DFT results

Cr3NiSi4 (R3), (10-11) surface; r²SCAN; surface energy: 1.69 J m-2